Computed values

compound; symmetry; system; method; remark; result
MgZnTe2; Pna21, No. 33; -; vdW-DF3-opt2; doubtful: it includes the strain energy of another functional's geometry; energy of formation -0.63 eV/atom
In2AsSb; Pm, No. 6; -; HSE06; -; calculated gap between filled and empty levels 0.051 eV
Co3Ga2Al2; R-3m, No. 166; -; r2SCAN; -; bulk modulus 162 GPa
A15 Ti3Ir; -; Sc incorporated on the Ti sublattice (ScTi), 1 in 24; PET-OMat-S (machine-learned potential); -; substitution energy 0.66 eV